Calculated properties

- MgZnGe2O6 (space group R3, rhombohedral), uniaxial strain ε = -0.8% along [11-20]: SevenNet-l3i5 (machine-learned potential) cell volume per atom 10 Å³/atom
- LiCuNiO2 (space group Pnma, orthorhombic): PBE+U net magnetic moment μ 0.4 μB per atom